Simulation summary

α-cristobalite SiO2(101) with 4.9 single silanols per nm², band of the twist of CH2 bonded to two C (mixed with the wag of CH2 bonded to two C; the higher in wavenumber of 2 such; one mode per cell) at the reacting site after the step Ru(chd)(CO)3 → Ru(chd)(CO)2* + CO (chd = 1,3-cyclohexadiene), 1.6 nm² cell; rev-vdW-DF2 (remark: not checked against measurements; the product may have lower forms); IR intensity per cell from the dynamic dipole normal to the surface 0.4 km/mol
H3PO4-mediated hydrolysis of the Si-O bond in the Si(CH2NH2)(OH)2-OSiH3 cluster (low-k film or silane monolayer model) in aqueous solution, 3 further explicit waters, etchant at 1 mol/L, associative path; ωB97M-V/SMD//B3LYP-D4 (remark: this method missed its lab check); ΔE_elec of the H-transfer transition state TS2 vs. separated reactants -59.5 kJ mol⁻¹; electronic energy of the second intermediate (adduct) relative to the isolated reactants -69.0 kJ mol⁻¹; electronic energy of the third transition state (Si–O bond breaking with hydrogen transfer) with respect to the isolated reactants -54.7 kJ mol⁻¹
Rh_5 on clean hexagonal La2O3(0001), lowest form found, unreacted with the surface; r2SCAN+rVV10 (remark: this method missed its lab check); energy released per atom when isolated adatoms aggregate into the cluster (positive if exothermic) 1.32 eV; adatom detachment energy (one atom, final state an isolated adatom) 2.14 eV; E_f/atom, referenced to the bulk metal 2.06 eV; cohesive energy per atom of the adsorbed cluster, including its bonding to the surface, vs. free atoms (positive = bound) 3.73 eV; energy to split into supported clusters of 3 and 2 atoms 3.04 eV
elementary step CHCCHCHCHCCH* + * → CHCCHCHCHCC* + H* on Rh(100); RPBE//rev-vdW-DF2 (remark: not checked against measurements); reaction energy for separately adsorbed reactants and products 0.30 eV
HfZrO4 [Pc], Ta on Hf's site next to a vacancy of O, polar orthorhombic phase, Hf and Zr in alternate (001) planes, charge -2, spin 1/2, on the O site with 1 Hf and 2 Zr at a mean 2.11 Å, about C1 symmetry, nucleus: O with 1 Hf at 2.05 Å, 1 Ta at 2.12 Å and 1 Zr at 2.15 Å, 2.12 Å from the atom with the most spin; r2SCAN on HSE06 geometries; ∫(ρ↑ − ρ↓) dV over the atom's Voronoi cell 0.043 electrons
interstitial H in amorphous In-Ga oxide (In:Ga = 3:1), 180-atom sample no. 7, Fermi level at the conduction band minimum, against ½H2; DD-PBE0 (remark: a learned potential made the glass; the activation energy is too high, to judge by measurements); combined formation (lowest) and long-range migration energy, E_f + E_b, in the +1 charge state 0.28 eV
c-indium oxide, C in an interstitial position, charge +4; PBEsol; nearest-neighbor C–O distance (3 O atoms) 1.29 Å; k_stretch(C–O) for the 3 nearest O atoms 35.6 eV/Å²; nearest-neighbor C–In distance 2.60 Å; bond-stretching force constant k between C and its nearest In neighbor 6.1 eV/Å²
anatase titanium dioxide, N atom occupying an O lattice site, net spin 2 μB at charge +3 and 1 μB at charge +2, in a metastable form at charge +2; HISS (remark: one charge is never the lowest (negative U); from an extrapolated curve; such barriers missed their lab check, and real ones can be far lower); classical electron capture barrier at charge +3 from the configuration coordinate diagram 0.01 eV
4-atom Sb nanocluster on the (0001) face of 4H-SiC, with one hydrogen atom bound to each outermost silicon atom, lowest flat-lying form; r2SCAN+rVV10; smallest Sb-Sb separation within the cluster 2.77 Å; minimum distance to surface H atoms 3.06 Å; sum of the Bader charges of the cluster atoms 0.05 e; cluster net spin magnetic moment from Hirshfeld analysis 0.0 μ_B; cluster/support interaction energy with the isolated cluster kept at its adsorbed geometry (positive for attraction) 0.44 eV
the gas-phase dissociative ionization e⁻ + GaCl2(iPr-amd) → GaCl(iPr-amd)⁺ + Cl + 2 e⁻, iPr-amd: N,N'-diisopropylacetamidinato; r2SCAN-D4//ωB97X-D3(BJ) (remark: not checked against measurements); minimum energy thermochemically required for the reaction at 0 K 10.46 eV
zircon-type hafnium silicate, P atom occupying a Si lattice site next to the O vacancy, charge 0, spin 1/2, about Cs symmetry, nucleus: O with 1 Si at 1.63 Å and 2 Hf at 2.13 to 2.26 Å, 5.68 Å from the atom with the most spin; HSE06 (remark: this charge is never the stable one); ¹⁷O A-tensor eigenvalue of smallest magnitude -18.6 MHz; intermediate-magnitude principal value of the ¹⁷O hyperfine tensor -18.8 MHz; largest-magnitude principal value of the ¹⁷O hyperfine tensor -21.4 MHz; core contribution to the ¹⁷O Fermi contact term 0.20 MHz
amorphous multicomponent oxide with In, Ga and Zn cations in a mole ratio of 5:1:3, Ga atom (with a share of the trapped electrons; neighbours O at 1.87, 1.88 and 1.93 Å; nearest metal Zn at 2.46 Å; 1.42 Å from the defect) at an O vacancy (charge 0; the missing O was bonded to 1 In, 1 Ga and 1 Zn; nearest metals Ga at 1.4 Å, Zn at 1.6 Å, In at 2.1 Å, Zn at 3.3 Å and Zn at 3.4 Å); r²SCAN (remark: not checked against measurements; a learned potential made the glass; with the core hole its sign may differ); Ga 1s binding energy shift without final-state effects, relative to the Ga average in the defect-free film -0.05 eV; Ga 1s BE shift (initial state only, same atom, defective minus pristine) 0.38 eV
amorphous Al2O3 on amorphous SiO2, O atom (bonded to 3 Al at 1.81 to 1.95 Å; 2.0 Å from the defect's centre; 3.0 Å into the amorphous Al2O3 from the interface) at an O vacancy (charge +2; 3.7 Å into the amorphous Al2O3 from the interface) in a stack; PBEsol ΔSCF on HSE06 geometries (remark: atoms' shifts narrowly missed their lab check; one small model of the interface; includes a wider rearrangement of the stack); O 1s core-level shift with respect to the mean binding energy in the interior of a-Al2O3 without the defect 0.92 eV; O 1s initial-state shift with respect to the average binding energy in the interior of the amorphous Al2O3 without the defect 1.21 eV; O 1s final-state shift, referenced to the mean peak position in the interior of the pristine amorphous Al2O3 -0.29 eV
H at an interstitial site in amorphous In-Zn oxide (In:Zn = 5:1 at. ratio), 174-atom sample no. 4, Fermi level at the conduction band minimum, against ½H2; HSE06 (relaxed in HSE06) (remark: a learned potential made the glass; the activation energy is too high, to judge by measurements); combined formation (lowest) and long-range migration energy, E_f + E_b, in the +1 charge state -0.26 eV
bare ruthenium (0001) substrate, band of the C-H stretch of CH bonded to two C and Ru (7 modes per cell) at the reacting site after the step RuCp2 → C10H9Ru* + H* (RuCp2 dissociates at a C-H bond of a ring), 1.0 nm² cell; rev-vdW-DF2 (remark: the product may have lower forms); d_avg of the bonds involved in the stretching mode 1.090 Å
gaseous FeO(OH), name: hydroxooxoiron; binary-encounter-Bethe (BEB) theory on G0W0 levels//ωB97X-D3(BJ) (remark: not checked against measurements; a ground state's spin is unsure); total ionisation cross section σ_ion for 100 eV electrons 7.41 Å²; total ionisation cross section σ_ion for 200 eV electrons 6.59 Å²; total ionisation cross section σ_ion for 500 eV electrons 4.31 Å²; total ionisation cross section σ_ion for 1000 eV electrons 2.74 Å²
bare Al(111) slab, Co atom (in C5H5Co; bonded to 5 C, and to 4 Al of the surface) of the adsorbed product of the step Co(C5H5)(CO)* → Co(C5H5)* + CO* (earlier: CoCp(CO)2 dissociates at its bond to CO), coverage 0.91 per nm²; r2SCAN+rVV10 (remark: the product may have lower forms); distance from Co to its nearest bonded C neighbour 2.07 Å; longest Co–C bond length 2.09 Å; min. Co-Al bond length (to surface) 2.27 Å; d_max(Co–Al) to the surface 2.61 Å; vertical distance above the highest heavy atom of the adsorbate-free surface 1.5 Å
Ni(tmeda)(C2H4)Cl adsorbed on Al-terminated NiAl(100), tmeda: tetramethylethylenediamine; RPBE//rev-vdW-DF2 (remark: the same calculation in rev-vdW-DF2 missed its lab check; a bond is so stretched that an adsorbate may be little more than its pieces; some starts fell apart, so it may be short-lived); formation energy referenced to solid Ni and gas-phase CH4, NH3, HCl and H2 7.87 eV
orthorhombic Hf0.5Zr0.5O2(100) on amorphous SiO2, O atom (bonded to 2 Si at 1.69 to 1.73 Å, 1 Zr at 2.47 Å and 1 Hf at 2.82 Å; 2.5 Å from the defect's centre; 0.3 Å into the amorphous SiO2 from the interface) at an O vacancy (charge +2; 0.4 Å into the orthorhombic Hf0.5Zr0.5O2 from the interface) in a stack; HSE06 (remark: one small model of the interface; the alloy is an ordered stand-in); ground-state O partial charge from intrinsic atomic orbitals -0.90 e
C_O + H near the interface of amorphous HfO2 on amorphous In2O3, 2.3 Å into the amorphous In2O3 from interface 1; r²SCAN (remark: one site in one model; the passivant doesn't stay bonded at the defect; its depth differs with its charge; this method missed its lab check); O-H bond distance, charge state +7 0.989 Å; harmonic O-H stretching-mode wavenumber (q = +7) 3228 cm^-1; anharmonic O-H stretch wavenumber, charge state +7 2892 cm^-1; harmonic O–D stretching frequency, charge state +7 2350 cm^-1; ν_anh(O-D), charge +7 2175 cm^-1
amorphous Ga-Zn-O with Ga:Zn = 2:1, O atom (bonded to 3 Ga; 3.63 Å from the defect) at interstitial H (charge -1; as a hydroxyl; nearest metals Ga at 2.4 Å, Zn at 2.5 Å, Zn at 2.7 Å, Ga at 3.2 Å and Ga at 3.2 Å); HSE06 on r2SCAN geometries (remark: such values missed their lab check; a learned potential made the glass; metals trap two of the electrons); ¹⁷O C_Q 6.23 MHz
regular Si-O bond near the interface of amorphous SiO2 on β-Ga2O3(-201), 1.7 Å into the amorphous SiO2 from interface 1, total charge 0, reaction: Si-O + HF → Si-F + H-O; RPBE (remark: one path at one site in one model; the bonds that change differ from those named; an end point may not be fully relaxed; the reactants have a lower arrangement; not checked against measurements); ΔE_IS vs. neutral site + HF(g) 0.57 eV
ScF3(100) surface at a six-coordinate site, reaction Sc* + 3 F* + 2 CH3OH(g) → Sc vacancy + ScF(OCH3)2(g) + 2 HF(g) at a top Sc atom (originally bonded to 6 F), 1.62 nm² cell; r2SCAN+rVV10 (remark: this method missed its lab check on which materials etch; includes a rearrangement of the surface; the vacancy's form may be peculiar to r2SCAN+rVV10); energy change of the overall reaction per etched atom 5.61 eV
N_O defect in melt-quenched amorphous InGaZnO4 (quench rate: 270 K/ps), at an O site originally bonded to Ga at 1.87 Å, Ga at 1.92 Å, In at 2.18 Å, Zn at 2.22 Å; DD-PBE0 (remark: a learned potential made the glass; not checked against measurements, and a related check on crystals missed; one site in one model; may include the glass's own relaxation; includes a lasting rearrangement of the glass); transition level (+1/-1) below E_c 1.19 eV